orthorhombic In4Te3 (space group No. 58), hole carriers | HSE06+SOC | maximum power factor per unit relaxation time (PF/τ) at room temperature 3.9 ×10¹⁰ W/(m K² s) | maximum power factor per unit relaxation time (PF/τ) at 600 K 8.9 ×10¹⁰ W/(m K² s) | maximum power factor per unit relaxation time (PF/τ) at 900 K 15 ×10¹⁰ W/(m K² s)
hexagonal ordered W0.25Mo0.75S2 (space group No. 187), hole carriers | r²SCAN+SOC (remark: The undoped crystal's own electrons and holes change the coefficient by 10 μV/K or more up to 10¹⁸ per cm³ at 900 K, and the second set's often at heavier doping and lower temperature too. Those values hang on the gap, and on giving electrons and holes the same relaxation time. r2SCAN usually makes a gap too narrow) | highest power factor normalised by the relaxation time at room temperature with a Seebeck coefficient of magnitude no less than 100 microvolts per K 2.5 ×10¹⁰ W/(m K² s) | highest power factor normalised by the relaxation time at 600 K with a Seebeck coefficient of magnitude no less than 100 microvolts per K 8.1 ×10¹⁰ W/(m K² s) | highest power factor normalised by the relaxation time at 900 K with a Seebeck coefficient of magnitude no less than 100 microvolts per K 18 ×10¹⁰ W/(m K² s)
gamma-In2Se3 (space group No. 169), hole carriers | r²SCAN+SOC | highest power factor normalised by the relaxation time at room temperature with a Seebeck coefficient of magnitude no less than 100 microvolts per K 5.0 ×10¹⁰ W/(m K² s)
iron pyrite (FeS2), hole carriers | HSE06+SOC | maximum power factor per unit relaxation time (PF/τ) at room temperature 35 ×10¹⁰ W/(m K² s) | maximum power factor per unit relaxation time (PF/τ) at 600 K 44 ×10¹⁰ W/(m K² s) | maximum power factor per unit relaxation time (PF/τ) at 900 K 42 ×10¹⁰ W/(m K² s)